According to optB88-vdW//rev-vdW-DF2, SiH2I2 adsorbed on Si-terminated Mo3Si(110) precovered with 3.0 CO per nm² (1.35 nm² cell) (remark: the same calculation in rev-vdW-DF2 missed its lab check on clean surfaces; it may split as it lands; an adsorbed state may be short-lived) has a change in adsorption energy from the clean surface (positive if weaker) of 0.05 eV.

At the rev-vdW-DF2 level, Ni(CO)₄ on the Ni/Si-terminated (111) surface of NiSi at an initial I coverage of 4.3 atoms nm⁻² (1.16 nm² cell) (remark: this method missed its lab check on clean surfaces; an adsorbed state may be short-lived; it binds differently on the clean surface) shows a change in adsorption energy from the clean surface (positive if weaker) of 0.79 eV.